Computed values

With PBEsol, we obtain for the band of the wag of NH2 bonded to Hf and Si (one mode per cell) at the reacting site after the step N-H* + Hf(NMe2)4 → N-Hf(NMe2)3* + HNMe2 on NH₂/NH-terminated β-Si₃N₄(0001) (6.0 NH₂ nm⁻², 6.0 NH nm⁻²) (cell area 1.5 nm²) (remark: not checked against measurements; the product may have lower forms; rough, from few k-points) a sum of the two in-plane components of the infrared intensity per cell of 200 km/mol. With B2GP-PLYP-D3(BJ)//ωB97X-D3(BJ), we obtain for the gas-phase dissociative ionization e⁻ + IrCp(NCMe) → IrCp + MeCN⁺ + 2 e⁻ (NCMe: acetonitrile) (remark: not checked against measurements) a thermochemical onset at 0 K of 13.97 eV. Calculations on the reaction TiI4* + H* → TiI3* + HI* on Al-terminated Al3Ti(110) with harmonic transition-state theory on optB88-vdW//rev-vdW-DF2 (remark: the same calculation in rev-vdW-DF2 missed its lab check on barriers; probably too high; only an estimate, as no saddle converged) yield a log10 of the forward rate constant in s⁻¹ at 200 °C, per site at unit coverages of -3.1, a log10 of the forward rate constant in s⁻¹ at 300 °C, per site at unit coverages of 0.1, a log10 of the forward rate constant in s⁻¹ at 400 °C, per site at unit coverages of 2.4 and a 300 °C reverse rate constant per site at unit coverages, log10(k/s⁻¹) of 10.3. With PBE0-D3(BJ)//ωB97X-D3(BJ), we obtain for the gas-phase dissociative ionization e⁻ + Ir(acac) → Ir + acac⁺ (rearranged) + 2 e⁻ (acac: acetylacetonato) (remark: not checked against measurements; includes a large, rough spin-orbit shift) a thermochemical onset at 0 K of 11.51 eV. With LDA, we obtain for polar orthorhombic (Pca21) ZrO2 with Ge on 6.25% of the cation sites ((001) film at 0% biaxial strain, one quasi-random Zr30Ge2O64 cell) (remark: not checked against measurements) an a-axis lattice parameter of 5.228 Å, a b lattice parameter of 4.998 Å and a c-axis lattice parameter of 5.019 Å. With HSE06-D3(BJ)//r2SCAN+rVV10 with a CCSD(T) cluster correction, we obtain for the reaction H(g) + Cl* → HCl(g) (abstraction by a radical) at a surface Si atom on chlorine-covered silicon (110) surface (1.25 nm² surface cell) (remark: r2SCAN+rVV10 missed its lab check on barriers; includes the strain of a crowded layer) a transition-state energy relative to the adsorbed state of 0.43 eV, an apparent activation energy (TS relative to the separated reactants) of 0.44 eV, an activation energy of the reverse reaction starting from the adsorbed products of 1.54 eV and an overall energy barrier including desorption (largest rise from any state to a later one) of 0.44 eV. With r2SCAN-D4//ωB97X-D3(BJ), we obtain for gaseous La(OH)3 (name: trihydroxolanthanum) (remark: not checked against measurements) an ionisation energy (vertical) of 9.24 eV, an adiabatic ionization energy of 8.77 eV, a VEA of 0.25 eV, an electron affinity (adiabatic) of 0.33 eV and a vertical electron detachment energy of the anion of 0.46 eV. Calculations on the reaction [C2H3O2]* + MoCl5 → Cl* + [C2H3O2]MoCl4* at a full inhibitor layer of acetic acid (bound by AcOH → C2H3O2* + ½ H2; 7.4 per nm²) on clean tungsten (110) surface (1.48 nm² surface unit cell, gas-phase pressure of 10 Pa) with transition-state theory on optB88-vdW//r2SCAN+rVV10 (remark: not checked against measurements; each molecule is taken to wait as the bound ion; with estimated vibrations) yield a log10 of the rate constant of the reverse reaction in s⁻¹ at 400 °C of -0.6.